According to PBEsol, a neutral scandium antisite on the indium site in rhombohedral ScInGa2O6 (space group #146) (40-atom supercell, referenced to the pure elements) has a ΔEf of -4.9 eV.

According to PET-OMAD-S (machine-learned potential), a neutral C vacancy (site 1 of 5) in Al4HfZrC5 (space group R3m) (33-atom cell, from the pure elements) has a ΔEf of 1.1 eV.

According to PBE, a neutral W vacancy in a sheet of WSSe (36-atom cell, from the pure elements) (remark: doubtful: it includes the strain energy of another functional's geometry) has a ΔEf of 5.8 eV.

According to PET-OMat-S (machine-learned potential), a neutral vacant chlorine site (12-fold site) in orthorhombic barium chloride (24-site supercell, μ_Ba at the Ba-rich limit) has a ΔEf of 0.3 eV.

At the LDA level, a neutral W interstitial in NbWS4 (space group P-6m2) (24-atom cell, from the pure elements) (remark: doubtful: it includes the strain energy of another functional's geometry) shows a ΔEf of 1.6 eV.

At the PET-OMat-S (machine-learned potential) level, a neutral vacant nitrogen site (site 2 of 3) in rhombohedral Sc4AlN5 (space group #166) (40-atom supercell, referenced to the pure elements) shows a ΔEf of 3.8 eV.

According to PBE, a neutral vacant zinc site (site 2 of 2) in trigonal Cd2ZnTe3 (space group #156) (36-atom supercell, referenced to the pure elements) has a ΔEf of 2.4 eV.

According to PBEsol, a neutral interstitial fluorine atom in triclinic HfZr3S8 (space group #1) (24-atom supercell, referenced to the pure elements) has a ΔEf of -1.9 eV.

According to PBEsol, a neutral vacant nitrogen site (site 2 of 5) in rhombohedral ScIn3AlN5 (space group #160) (30-atom supercell, referenced to the pure elements) has a ΔEf of 1.7 eV.

According to PBE, the neutral gallium self-interstitial in rhombohedral InGaNAs (space group #160) ((0001) biaxial strain ε = -1% (indexed on the ordered crystal's axes), 28 atoms per cell, elemental reference states) has a ΔEf of 2.6 eV.

According to LDA, a neutral vacant silicon site in beta-silicon nitride (space group #176) (28-site supercell, μ_N at the N-rich limit) (remark: doubtful: it includes the strain energy of another functional's geometry) has a ΔEf of 8.6 eV.

According to MACE-MPA-0 (machine-learned potential), a neutral vacant tantalum site (site 2 of 2) in monoclinic Ta2Nb4C3 (space group #8) (27-atom supercell, referenced to the pure elements) has a ΔEf of 4.4 eV.

According to PBEsol, a neutral vacant gallium site (site 2 of 3) in rhombohedral InGa3O6 (space group #146) (40-atom supercell, referenced to the pure elements) (remark: doubtful) has a ΔEf of 9.1 eV.

According to PBE, a neutral Si vacancy in Ge3Si3N8 (space group R3) (28-atom cell, from the pure elements) (remark: doubtful: it includes the strain energy of another functional's geometry) has a ΔEf of 9.4 eV.

At the SevenNet-l3i5 (machine-learned potential) level, a neutral C-on-Re antisite in Re2C (space group P63/mmc) (24-atom cell, Re-rich) shows a ΔEf of 4.7 eV.

At the PET-OMat-S (machine-learned potential) level, a neutral Ni vacancy in L12 Ni3Fe (space group Pm-3m) (32-atom cell, Ni-rich) shows a ΔEf of 1.8 eV.

According to PBE, a neutral vacant thallium site in tetragonal thallium(I) iodide (space group #139) (+1% biaxial (001) strain, 32-atom supercell, I-rich conditions) (remark: doubtful) has a ΔEf of 0.3 eV.

According to r2SCAN+SOC, a neutral gallium antisite on the copper site in tetragonal LaCuGa3 (space group #107) (25-atom supercell, referenced to the pure elements) (remark: doubtful: it includes the strain energy of another functional's geometry) has a ΔEf of 0.0 eV.

At the PET-OMat-S (machine-learned potential) level, a neutral vacant tin site in orthorhombic Sr2SnS4 (space group #40) (28-atom supercell, referenced to the pure elements) shows a ΔEf of 3.3 eV.

At the SevenNet-l3i5 (machine-learned potential) level, a neutral Na vacancy (site 1 of 2) in Na2Ti3Cl8 (space group R3m) (26-atom cell, from the pure elements) shows a ΔEf of 1.0 eV.

According to r2SCAN, the neutral aluminum self-interstitial in triclinic In4GaAlAs6 (space group #1) (24-atom supercell, referenced to the pure elements) (remark: doubtful: it includes the strain energy of another functional's geometry) has a ΔEf of 2.6 eV.

According to r2SCAN+D3(BJ)-ATM, a neutral vacant hafnium site in orthorhombic hafnium pentatelluride (space group #63) (36-site supercell, μ_Te at the Te-rich limit) (remark: doubtful: it includes the strain energy of another functional's geometry) has a ΔEf of 1.5 eV.

According to r2SCAN+rVV10, a neutral Te-on-Sn antisite in PbSnSTe (space group R3m) (28-atom cell, from the pure elements) (remark: doubtful: it includes the strain energy of another functional's geometry) has a ΔEf of 1.6 eV.

At the LDA level, a neutral interstitial hydrogen atom in trigonal Hf3Zr2Se10 (space group #164) (45-atom supercell, referenced to the pure elements) (remark: doubtful: it includes the strain energy of another functional's geometry) shows a ΔEf of 0.7 eV.